First-principles data

r²SCAN run on BiScInN3 [I4mm], lattice fixed to that of YScInN3 finished: average DOS within approximately ±0.2 eV of the Fermi level = 0.073 states/eV per atom
GGA-PBE run on TaMo3 [Cmmm] finished: average DOS within approximately ±0.2 eV of the Fermi level = 0.482 states/eV per atom, avg. Fermi velocity v_F = 6.859 10⁵ m/s
GGA-PBEsol run on B2 IrAl, biaxially strained by -0.5% in the (001) plane (remark: doubtful) finished: average DOS within approximately ±0.2 eV of the Fermi level = 0.245 states/eV per atom, avg. Fermi velocity v_F = 3.819 10⁵ m/s
GGA-PBEsol run on LaAl4 [I4/mmm], lattice fixed to that of SrAl4 finished: average DOS within approximately ±0.2 eV of the Fermi level = 0.522 states/eV per atom, directionally averaged bare plasma frequency = 4.988 eV, basal-plane Drude plasma energy ħω_p = 4.821 eV, directionally averaged resistivity–mean free path product = 13.12 10⁻¹⁶ Ω m², basal-plane resistivity scaling figure of merit (ρ_0λ) = 14.91 10⁻¹⁶ Ω m²
rev-vdW-DF2 run on tetragonal LaC2 finished: average DOS within approximately ±0.2 eV of the Fermi level = 0.338 states/eV per atom, avg. Fermi velocity v_F = 7.272 10⁵ m/s
optB88-vdW run on TiN finished: average DOS within approximately ±0.2 eV of the Fermi level = 0.432 states/eV per atom, avg. Fermi velocity v_F = 6.887 10⁵ m/s, isotropic shear modulus μ (Hill approximation) = 186.3 GPa, Hill-averaged Young's modulus = 457.5 GPa, elastic modulus C11 = 580.5 GPa, elastic modulus C12 = 129.6 GPa [experiment: shear modulus 192 GPa (cubic), Young's modulus 450 GPa (298 K), C11 625 GPa (cubic), C12 165 GPa (cubic)]
WC run on Hf2ZrTiN4 [I-4m2] finished: average DOS within approximately ±0.2 eV of the Fermi level = 0.348 states/eV per atom
GGA-PBEsol run on TiWN [P3m1] finished: average DOS within approximately ±0.2 eV of the Fermi level = 0.396 states/eV per atom, avg. Fermi velocity v_F = 5.469 10⁵ m/s, isotropic shear modulus μ (Hill approximation) = 144.3 GPa, Hill-averaged Young's modulus = 368.4 GPa, elastic modulus C11 = 491.4 GPa, elastic modulus C12 = 127.1 GPa
AM05 run on MoRu2Al [Fm-3m] finished: average DOS within approximately ±0.2 eV of the Fermi level = 1.117 states/eV per atom, avg. Fermi velocity v_F = 2.338 10⁵ m/s
r2SCAN+SOC run on Ti3SiCN3 [P4mm] finished: average DOS within approximately ±0.2 eV of the Fermi level = 0.286 states/eV per atom
r2SCAN+D3(BJ) run on hcp Mg [P6_3/mmc] finished: average DOS within approximately ±0.2 eV of the Fermi level = 0.380 states/eV per atom
GGA-PBEsol run on VTaNb2C4 [I-4m2], lattice fixed to that of HfTaNb2C4 finished: average DOS within approximately ±0.2 eV of the Fermi level = 0.477 states/eV per atom